Simulation summary

V_O near the amorphous-Al<sub>2</sub>O<sub>3</sub>/ZnO(11-20) interface (0.8 Å into the amorphous Al2O3 from interface 2, at a site bonded to 2 Al + 1 Zn) was studied in hybrid DFT (HSE06) (remark: one site in one model; one charge is only metastable; includes a wider rearrangement of the stack; not converged with the cell's size; a lower structure may be missing; this method missed its lab check; includes rebonding), where its vertical level above valence band of ZnO (charge +1 to +2) equals 0.59 eV, its relaxation energy after the vertical transition (charge +1 to +2) equals 3.11 eV and its mass-weighted displacement ΔQ between the charge states (+2/+1) equals 15.0 amu^½ Å.